Task: estimate the r²SCAN result for MgPd6Pt (space group Fm-3m).
Answer: formation energy -0.29 eV atom⁻¹

Task: estimate the r²SCAN result for KNb5O13 (space group Pbcm).
Answer: potassium electric field gradient (Vzz) -2.90 ×10²¹ V/m², ηQ(K) 0.67, absolute value of the nuclear quadrupole coupling constant of potassium 4.22 MHz and highest-frequency K NQR line 2.26 MHz

Task: estimate the r2SCAN+rVV10 result for CaLa2ZrAs4 (space group P2/m) (remark: metallic, and in good metals electrons carry most of the heat).
Answer: B/G 1.62, speed of sound (longitudinal) 4.95 km s⁻¹, transverse speed of sound 2.88 km s⁻¹, mean sound velocity vm 3.19 km s⁻¹, Debye temperature (ΘD) 322 K and κL,min 0.68 W/mK

Q: What does r²SCAN give for Sr3Pd2Ag9 (space group Immm)?
A: The plasma frequency is 4.60 eV, the RMS Fermi velocity is 7.20 ×10⁵ m/s, the figure of merit ρ0λ is 17.8 ×10⁻¹⁶ Ω m², the lowest plasma frequency ωp is 4.33 eV, the largest principal value of ωp is 4.90 eV and the resistivity scaling figure of merit ρλ for the best axis is 16.0 ×10⁻¹⁶ Ω m².